Simulation summary

DFT-r2SCAN run on alpha-Ti (P63/mmc), (11-22) surface finished: workfunction = 3.7 eV [lab value: Ti (P63/mmc): work function 4.3 eV (typical literature value)]
DFT-r2SCAN run on (001)-oriented Ga2SiO5 surface (I4_1/amd) finished: surface energy per unit area = 1.1 J/m2
DFT-r2SCAN run on Zr6Tc5Au (Immm) finished: E_form = -0.5 eV/atom
phonons alone in r²SCAN, at 300 K run on Mg2InN (P6_3/mmc) finished: electron λ_mfp (300 K, r2SCAN, any SOC correction applied) = 4.8 nm, phonon-limited electrical resistivity at 300 K (r2SCAN, including any spin-orbit correction) = 41.71 micro-ohm cm
BSE on r²SCAN run on ordered Ga0.5Al0.5N (P3m1) finished: nitrogen K-edge XANES linear dichroic signal = 1.76 Mb, BSE core-exciton binding energy of the first N K-edge peak = -1.3 eV
DFT-r2SCAN run on SrV4S8 (R3m) finished: maximum on-site magnetic moment = 1.60 μ_B, magnetic polarization J = 0.27 T, E(lowest non-FM order) − E(FM) = 25 meV per magnetic atom
r²SCAN+rVV10 run on (10-10)-oriented SrZnOSe surface (P6_3mc) finished: ionization potential = 5.1 eV
phonons at Γ and the response to a field (r²SCAN+rVV10) run on Cu2CdSiTe2Se2 (Fmm2) finished: static relative permittivity supplied to AMSET = 12.2, ħω_po = 20 meV
phonons alone in r²SCAN, at 300 K run on YB4 (P4/mbm) finished: electron λ_mfp (300 K, r2SCAN, any SOC correction applied) = 18.6 nm, phonon-limited electrical resistivity at 300 K (r2SCAN, including any spin-orbit correction) = 18.03 micro-ohm cm
r²SCAN with the gap of HSE06, with independent particles run on GaCrSe3 (Pnma) finished: k_film(365 nm) = 1.05, refractive index n of the film at 365 nm = 3.13
r²SCAN+rVV10 run on CdIn3Sb3Te (R3m) finished: D_calc = 5.67 g/cm³, energy above the convex hull of competing phases = 42 meV per atom, crystal binding energy relative to isolated atoms = 2.76 eV/atom
r²SCAN+U run on Ba2NiTeO6 (Fm-3m) finished: maximum on-site magnetic moment = 1.73 μ_B, magnetic polarization J = 0.00 T, E(lowest non-FM order) − E(FM) = -25 meV per magnetic atom
DFT-HSE06 run on PbCd2O4 (Imma) finished: calculated band gap E_g = 1.2 eV [lab value: PbCd2O4 (amorphous): optical gap 1.8 eV]
r²SCAN, without spin-orbit coupling, over all directions run on In2TiO5 (Pnma) finished: conduction-band effective mass = 0.32 m_0
DFT-r2SCAN run on (221)-oriented CsCl-type ZrCo surface finished: workfunction = 3.4 eV
DFT-r2SCAN run on (110)-oriented Hf3ZrN surface (Cm) finished: surface energy per unit area = 2.2 J/m2
DFT-PBEsol run on V2SnC MAX phase finished: E_form = -0.4 eV/atom
r²SCAN+rVV10 run on CdBr2 (P6_3mc) finished: phonon thermal conductivity κ_ph in the direction where it is highest, from the Boltzmann equation with r2SCAN at 300 K = 2.33 W m⁻¹ K⁻¹
strained cells' levels (r²SCAN, without spin-orbit coupling) run on chalcopyrite CuAlS2 (I-42d) finished: electron deformation potential = 2.4 eV
r²SCAN+rVV10 with independent particles and HSE06's gap run on AgMgGaSe3 (Cm) finished: spread of the absorption onset energy E_onset between polarisations = 0.71 eV, independent-particle electronic dielectric constant = 6.08, theoretical maximum solar cell efficiency for a film 500 nm thick = 26.1 %, α at λ = 589 nm = 4.01 per μm
DFT-r2SCAN run on TiS2 (P-3m1) finished: calculated minimum direct band gap = 0.64 eV
DFT-r2SCAN run on HfIn (P4/mmm), (100) surface finished: workfunction = 4.2 eV
DFT-r2SCAN run on orthorhombic Mo2NiB2 finished: shear modulus = 196 GPa, elastic modulus = 486 GPa
DFT-r2SCAN run on Hf2Co6B (Fm-3m) finished: shear modulus = 100 GPa, elastic modulus = 260 GPa